Calculated properties

| formula | symmetry | case | functional | remark | result |
|---|---|---|---|---|---|
| Cr2Si2O7 | C2/m | - | r²SCAN | - | maximum local magnetic moment 2.43 μ_B; μ0M 0.00 T; magnetic energy difference ΔE = E_other − EFM (lowest-energy other order) -6 meV per magnetic atom |
| Sc2TiPt3 | P4/mmm | (111) surface | GGA-PBEsol | - | surface energy per unit area 1.51 J m-2 |
| TaBO4 | I41/amd | (101) surface | HSE06, as a correction to r2SCAN | - | HSE06 electron affinity 2.93 eV; ionisation potential at the HSE06 level 8.18 eV |
| Mg2ZrIr3 | Cmmm | - | GGA-PBEsol | - | theoretical density 12.75 g/cc; ΔE vs. competing phases 6 meV atom⁻¹; density of states at the Fermi level 0.27 per eV per atom |
| InAs2Te | P4/mmm | - | r2SCAN+rVV10 | - | ΔHf 0.00 eV atom⁻¹ |
| RbNa2Au3Bi2 | R-3m | - | r2SCAN+rVV10 | - | K0 27 GPa |
| AlGeSe | R-3m | - | r2SCAN+D4 | - | layer exfoliation energy 12.6 meV/Å² |
| Lu4HfN5 | I4/mmm | - | r²SCAN | - | magnetic moment 0.00 μ_B/atom |
| LaSi2P6 | Cmc21 | - | HSE | - | calculated min. direct gap 1.44 eV |
| γ-Mg2GeO4 | - | neutral Va(O) | r²SCAN | - | net moment change per monovacancy (ΔM_vac) 0.00 μ_B |
| Ba2PbO3 | P-1 | - | r²SCAN | - | G 18 GPa; Young's modulus (Y) 45 GPa |
| BaAs2O6 | C2/c | - | r²SCAN | - | magnetic moment 0.00 μ_B/atom |
| Ag3SnTe3 | R-3 | neutral Va(Te) | r2SCAN+rVV10 | - | net moment change per monovacancy (ΔM_vac) 0.00 μ_B |
| Ho2TeS2 | Immm | - | r²SCAN | - | G 26 GPa; Young's modulus (Y) 68 GPa |
| (130) ScTi4N6 surface | Cmcm | - | the study of adsorption in HSE06 (starting from r2SCAN's structures) | at this coverage | HSE06 ΔE_ads(Cl) -1.21 eV; hydrogen adsorption energy minus chlorine adsorption energy with the HSE06 hybrid functional 0.58 eV |
| La2Cu2Ag | Cmmm | - | r²SCAN | - | G 17 GPa; Young's modulus (Y) 46 GPa |